crystal & space group & method & result \\
\hline
Co6Ga5Ge & Cmmm & r2SCAN & magnetization M 0.00 μB/atom \\
BaPd3Si5 & P213 & r2SCAN & D_calc 6.24 g/cm³; energy above the convex hull of competing phases 158 meV/atom; atomization energy per atom 4.57 eV/atom; density of states at the Fermi level 0.28 per eV per atom \\